Calculated properties

r²SCAN predicts that Pd5Cu2Au4 in No. 12 has a resistivity times mean free path along worst axis of 19.0 ×10⁻¹⁶ Ω m².
r²SCAN gives ScZrFeNi in P4mm a shear modulus of 48.9 GPa, a Young's modulus of 128 GPa, a Poisson ratio of 0.30, a density of 6.49 g/cm³, a hydrostatic bulk modulus of 108 GPa and a universal anisotropy index of 0.36.
r2SCAN+rVV10 gives InAlS2 in C2/m a shear modulus of 19.9 GPa, a Young's modulus of 49.4 GPa, a Poisson ratio of 0.24, a density of 3.44 g/cm³, a hydrostatic bulk modulus of 29.7 GPa and a universal anisotropy index of 1.6.
r2SCAN+rVV10 shifted to the HSE06 gap gives Rb2KAlP2 in No. 72 a calculated onset above band gap of 0.50 eV, an onset of direct absorption at 10 per μm of 2.62 eV, a direct absorption at 589 nm of 0.51 per μm and an efficiency of an ideal solar cell 0.5 μm thick by direct absorption of 14.5 %.
r2SCAN+rVV10 gives C7H5Cl2NO in No. 9 an energy above hull of 268 meV/atom, a cohesive energy of 4.95 eV/atom and a density of 1.66 g/cm³.
r²SCAN predicts that SrCuZn2 in R3m has a permittivity at 633 nm (ε1) of -8.5 and a permittivity at 633 nm (ε2) of 8.7.
r²SCAN gives K4GeO3(NH2)2 in No. 14 a mean Bader basin volume (K) of 20.5 Å³, a mean Bader basin volume (Ge) of 8.6 Å³, a mean Bader basin volume (O) of 18.7 Å³, a mean Bader basin volume (N) of 19.6 Å³ and a mean Bader basin volume (H) of 4.6 Å³.
r2SCAN+rVV10 predicts that KMg4Bi3 in No. 123 has a distance to the next valence band of 0.19 eV.
r²SCAN predicts that Ru4IrGa5 in P4/mmm has a wavelength (dip in reflectance) of 620 nm and a reflectance (dip in reflectance) of 30 %.
r²SCAN predicts that YCoNiGa2 in No. 119 has a states at the Fermi level of 0.55 per eV per atom.
r²SCAN predicts that LaY3Rh4 in No. 166 has a states at the Fermi level per eV per atom of its element (La 5d) of 0.40, a states at the Fermi level per eV per atom of its element (La 4f) of 0.042, a states at the Fermi level per eV per atom of its element (Y 4d) of 0.39 and a states at the Fermi level per eV per atom of its element (Rh 4d) of 0.63.
r²SCAN gives Sc4Pt2Cu3 in No. 164 (remark: metallic, and in good metals electrons carry most of the heat) a bulk over shear modulus of 3.83, a longitudinal sound speed of 4.16 km/s, a transverse sound speed of 1.83 km/s, a mean sound speed of 2.07 km/s, a Debye temperature of 239 K and a minimum lattice thermal conductivity of 0.66 W/(m K).
r²SCAN predicts that Eu(SCN)2 in No. 15 has a nearest neighbours (C–N) of 1.18 Å, a nearest neighbours (C–S) of 1.62 Å and a nearest neighbours (Eu–N) of 2.63 Å.
r2SCAN+rVV10 gives V2O5 in No. 1 an elastic constant (C11) of 50.9 GPa, an elastic constant (C12) of 27.0 GPa, an elastic constant (C13) of 38.8 GPa, an elastic constant (C22) of 80.6 GPa, an elastic constant (C23) of 73.3 GPa and an elastic constant (C33) of 191 GPa.
r²SCAN predicts that Na5AuO3 in No. 12 has an electrons per atom (filled shells, Au 5d) of 9.4, a band centre from the valence band top (filled shells, Au 5d) of -3.17 eV, an electrons per atom (filled shells, O 2p) of 5.3 and a band centre from the valence band top (filled shells, O 2p) of -1.32 eV.
r2SCAN+rVV10 predicts that ordered Ta0.75Nb0.25Te2 in No. 166 has a nearest neighbours (Ta–Te) of 2.79 Å and a nearest neighbours (Nb–Te) of 2.80 Å.
r²SCAN gives PtBeSi in No. 62 an electrons per atom (filled shells, Pt 5d) of 8.8, a band centre from the Fermi level (filled shells, Pt 5d) of -5.51 eV, an electrons per atom (filled shells, Si 3p) of 2.6 and a band centre from the Fermi level (filled shells, Si 3p) of -5.16 eV.
r²SCAN gives Sr2PdCu3As4 in No. 115 a plasma frequency of 4.35 eV, a rms Fermi velocity of 5.79 ×10⁵ m/s, a resistivity times mean free path of 17.1 ×10⁻¹⁶ Ω m², a lowest plasma frequency of 2.96 eV, a highest plasma frequency of 4.89 eV and a resistivity times mean free path along best axis of 14.0 ×10⁻¹⁶ Ω m².
r²SCAN gives fcc Al an absorption of a small sphere in water (400 to 700 nm) of 2.9 μm²/μm³ and an absorption of a small sphere in water (700 to 1350 nm) of 1.2 μm²/μm³.
r²SCAN gives Pd12Sn3Sb in P4/mmm a nearest neighbours (Pd–Sn) of 2.81 Å, a nearest neighbours (Pd–Pd) of 2.82 Å and a nearest neighbours (Pd–Sb) of 2.83 Å.
HSE06 predicts that Na3Mn2Se4 in No. 15 has a calculated least direct gap of 0.78 eV.
r²SCAN predicts that YNi2Ga2 in P4/nmm has a field gradient Vzz (Y) of 3.27 ×10²¹ V/m² and a field gradient's asymmetry (Y) of 0.00.
r²SCAN gives YScPd2 in No. 123 a shear modulus of 36.9 GPa, a Young's modulus of 99.4 GPa, a Poisson ratio of 0.35, a density of 7.34 g/cm³, a hydrostatic bulk modulus of 107 GPa and a universal anisotropy index of 0.03.
r2SCAN shifted to the HSE06 gap gives Cs2MgH4 in No. 62 an onset of direct absorption at 1 per μm of 4.91 eV, a calculated onset above band gap of 0.05 eV, an onset of direct absorption at 10 per μm of 5.11 eV, a direct absorption at 589 nm of 0.00 per μm and an efficiency of an ideal solar cell 0.5 μm thick by direct absorption of 0.0 %.
r²SCAN predicts that SrIr2PdGa4 in R-3m has a mean Bader basin volume (Sr) of 20.0 Å³, a mean Bader basin volume (Ir) of 23.7 Å³, a mean Bader basin volume (Pd) of 15.2 Å³ and a mean Bader basin volume (Ga) of 15.5 Å³.
r²SCAN predicts that Ti2TaZn in No. 123 has a log moment slope with log volume of 1.94 and a hydrostatic bulk modulus of 120 GPa.
r²SCAN gives Mo4Rh3Pt2 in C2/m an electrons per atom (filled shells, Mo 4d) of 5.1, a band centre from the Fermi level (filled shells, Mo 4d) of -2.84 eV, an electrons per atom (filled shells, Rh 4d) of 8.2, a band centre from the Fermi level (filled shells, Rh 4d) of -3.12 eV, an electrons per atom (filled shells, Pt 5d) of 8.8 and a band centre from the Fermi level (filled shells, Pt 5d) of -4.28 eV.
r²SCAN gives ZrOSe in No. 198 a gap slope with pressure of -8.0 meV/GPa, a calculated gap slope with log volume of 1.07 eV, a calculated least direct gap slope with log volume of 0.23 eV and a hydrostatic bulk modulus of 133 GPa.
r²SCAN predicts that La3IrAu2 in C2/m has a mean Bader charge (La) of 1.50 e, a mean Bader charge (Ir) of -1.90 e and a mean Bader charge (Au) of -1.30 e.
r²SCAN predicts that Nb4C3S in No. 194 has a calculated band gap of 0.00 eV.
r²SCAN predicts that Mg2FePt5 in No. 55 has a sizes of spin moments (with spin-orbit coupling, Fe) of 3.46 μB.
r2SCAN+rVV10 predicts that As8Te3 in No. 166 has an electrons per atom (filled shells, Te 5p) of 4.0 and a band centre from the Fermi level (filled shells, Te 5p) of -3.49 eV.